| Formula | Symmetry | Case | Functional | Remark | Theoretical energy gap [eV] | observed |
|---|---|---|---|---|---|---|
| wurtzite MgSe | P6₃mc | ε_biax = +2% in the (0001) plane | HSE06 | - | 3.4 | unstrained MgSe (zincblende, F-43m): band gap 4.0 eV |
| Pd₄Ta | I4/m | - | HSE06 | - | 0.0 | - |
| In3GaTe2Se2 | R3m | +2.25% shear strain between [1-100] and [11-20] | r²SCAN+rVV10 | - | 0.3 | - |
| Pb₃SnMo₄O₁₆ | R3 | - | LDA | - | 3.4 | - |
| TaBiO₄ | P2/c | - | GW (G₀W₀@r²SCAN) | - | 3.8 | TaBiO4 (phase not stated): band gap 2.7 eV |
| InSiTe2S | C2 | at 0.5 GPa | Hartree-Fock | - | 6.3 | - |
| ordered In₀.₆₂₅Al₀.₃₇₅P | R3m | - | HSE06 | - | 1.9 | - |
| ordered Sc₂In₀.₅Al₀.₅ | P6̄m2 | shear strain of +4.5% between the [0001] and [11̄00] directions | r²SCAN+SOC | - | 0.0 | - |
| Rb2InBiBr4Cl2 | P1 | - | GW (G₀W₀@PBE) | - | 3.0 | - |
| In₃AsSb₂ | Pmm2 | - | TASK | doubtful: so small a gap may close between the k-points | 0.1 | - |
| half-Heusler RhZrSb | - | (110) in-plane biaxial strain of +1.5%, no out-of-plane cell relaxation | DD-RSH-CAM | - | 1.2 | - |
| Y₂SSe₂ | Immm | - | SCAN | - | 1.5 | - |